formula, space group, theory, result
Si8Ta5W, Amm2, r²SCAN, formation energy -0.32 eV per atom
Al3Bi3Pd, I4mm, PET-MAD-S 1.6 (machine-learned potential), formation energy -0.04 eV per atom
AlCoRu, I4mm, BEEF-vdW, volume 12.9 Å³ per atom
P2Y3, R-3m, PBEsol, elastic constant C33 111.9 GPa; elastic constant C44 11.06 GPa; Poisson's ratio (Hill average) 0.335; longitudinal speed of sound in a polycrystal 4.634 km/s; transverse speed of sound in a polycrystal 2.308 km/s; elastic Debye temperature 262.6 K